Simulation summary

With DFT-LDA, we obtain for O substituting for C (next to 3 Nb and 2 Ta) in TaNbC2 (P-6m2) (1 in 16) a DOS within ~0.4 eV of EF of 0.414 states/eV per atom.
Experiment gives In2O3 (Ia-3) an ionisation energy of 8.15 eV. Calculations on the corundum-type In2O3(0001) surface (4.9 Å film) with HSE06@PBE yield an IP of 6.8 eV.
With GGA-PBEsol, we obtain for a Zr dopant on a Ti site (Zr_Ti) in BaPbTi2O6 (I4mm) (1 in 6) an energy of substitution of -0.7 eV.
As measured, ZrO2 (monoclinic, P21/c) has a formation enthalpy of -258.5 kcal/mol, or -3.737 eV/atom (298 K). With GGA-PBEsol, we obtain for ZrO2 (Pnma) a formation enthalpy of -3.3 eV/atom.
Calculations on a Cl dopant on a S site (Cl_S) (site 7 of 7) in W4S7Se (P3m1) (1 in 21) with DFT-LDA (remark: doubtful: it includes the strain energy of another functional's geometry) yield an energy of substitution of 1.5 eV.
With PBE+rVV10L, we obtain for the Ti2Ag(001) surface (I4/mmm) (11.8 Å film) a vacuum work function of 4.2 eV.
With GGA-PBEsol, we obtain for the Fe3Co2Ni(110) surface (P4/mmm) (8.0 Å film) an average nearest-neighbour interatomic distance of 2.382 Å, an extent of the slab's atomic coordinates along the surface normal of 6.270 Å and a separation of the closest pair of atoms of 2.340 Å.
With DFT-LDA, we obtain for Pt6NiIrSi8 (Cm) (remark: doubtful: it includes the strain energy of another functional's geometry) a formation enthalpy of -0.7 eV/atom.
Calculations on Al4TaNb3O16 (Immm) with mBJ yield a mh* (harmonic average over directions) of 1.892 m0.
Calculations on a Ge dopant on an Al site (Ge_Al) (6-fold site) in Al2SiO5 (Pnnm) (1 in 8) with SCAN (remark: doubtful: the moment doesn't fit the electron count, so bands are partly filled on this k-mesh) yield a M_tot per cell of 0.500 μ_B and a highest spin magnetic moment among all atomic sites of 0.210 μ_B.
With GGA-PBE, we obtain for HfMoP2 (Imm2) a unit-cell edge length a of 3.261 Å, a b of 3.423 Å, a c-axis lattice parameter of 11.58 Å, a ρ of 8.647 g cm⁻³, an average nearest-neighbour interatomic distance of 2.507 Å and a separation of the closest pair of atoms of 2.451 Å.
With GGA-PBE, we obtain for a Sn dopant on a Mo site (Sn_Mo) (site 1 of 2) in TaMoN2 (P-3m1) (1 in 8) an energy of substitution of 4.3 eV.
With GGA-PBEsol, we obtain for a Zn dopant on an In site (Zn_In) (4-fold site) in In2GaAlO6 (Cm) (1 in 6) an energy of substitution of 1.6 eV.
Calculations on the cubic YSn3(111) surface (10.7 Å film) with r²SCAN yield a vacuum work function of 3.9 eV.
In experiments on ZnSe (F-43m), the hole mass is 0.6 m_e (zincblende, 300 K). Calculations on zinc-blende ZnSe (F-43m) with mBJ yield a mh* (harmonic average over directions) of 0.398 m0.
Calculations on a sheet of WVS4 (C2/m) (1 layer) with PBE+D3(BJ) yield a vacuum work function of 5.8 eV.
With PBE+D3(BJ), we obtain for a sheet of Bi3Se4 (R-3m) (1 layer) a DOS within ~0.2 eV of EF of 0.331 states/eV per atom.
With GGA-PBE, we obtain for the B1 InSe(110) surface (4.2 Å film) an average nearest-neighbour interatomic distance of 2.783 Å, an extent of the slab's atomic coordinates along the surface normal of 2.446 Å and a separation of the closest pair of atoms of 2.783 Å.
With HSE, we obtain for the GaAl3PAs3(11-20) surface (R3m) (10.0 Å film) an IP of 5.8 eV.
Calculations on a neutral N monovacancy (V_N) (next to 2 In and 2 Sc) in InSc2AlN4 (P-4m2) (32-atom cell) with GGA-PBEsol (remark: doubtful) yield a M_tot per cell of 0.498 μ_B and a highest spin magnetic moment among all atomic sites of 0.067 μ_B.
Calculations on a neutral Cl vacancy in rock-salt RbCl (Fm-3m) (32-atom cell) with GGA-PBEsol (remark: doubtful) yield a M_tot per cell of 1.003 μ_B.
With GGA-PBE, we obtain for CsCl-type NiMn a magnetic moment per atom of 2.2 Bohr magnetons per atom.
With r²SCAN, we obtain for a neutral Sb-on-Al antisite (Sb_Al) in InAlNSb (P3m1) (36-atom cell, from the pure elements) (remark: doubtful) an E_form of 2.4 eV.
With PBE+D4, we obtain for CdHgTe2 (P-4m2) a mixing energy relative to HgTe and CdTe in the F-43m structure of 3.497 meV atom⁻¹.
Calculations on a (111) film of CaF2 (about 13 Å thick, with Cl for the outermost F) with r²SCAN yield a conduction band minimum below the vacuum level of 3.0 eV.
Calculations on a neutral Ga monovacancy (V_Ga) (next to 4 As) in Ga2AlAs2Sb (Imm2) (30-atom cell, from the pure elements) with PET-OMat-S (machine-learned potential) yield an E_form of 2.9 eV.
With MACE-MPA-0 (machine-learned potential), we obtain for a neutral Mg monovacancy (V_Mg) (site 3 of 3) in Mg3Zn5O8 (Pm) (32-atom cell, from the pure elements) an E_form of 6.7 eV.
With r²SCAN+SOC, we obtain for the Ta2CN(100) surface (Imm2) (7.4 Å film) a vacuum work function of 4.5 eV.
With MACE-MPA-0 (machine-learned potential), we obtain for BiSbRuFeO6 (R3) a G_Hill of 25.97 GPa, a VRH Young's modulus of 70.75 GPa, an elastic stiffness c11 of 147.0 GPa, an elastic stiffness c12 of 108.0 GPa, an elastic stiffness c13 of 45.59 GPa and an elastic stiffness c33 of 111.6 GPa.
Calculations on a sheet of In4Se3S (Cm) (2 layers) with PBE+D3(BJ) (remark: doubtful) yield a conduction band minimum below the vacuum level of 4.6 eV.
Calculations on the (11-20) surface of ScInO3 (R3c) (5.4 Å film) with r²SCAN yield an IP of 6.7 eV.
Calculations on a neutral Nb vacancy in Ta2NbC3 (P-3m1) (24-atom cell, from the pure elements) with PET-OMat-S (machine-learned potential) yield an E_form of 3.8 eV.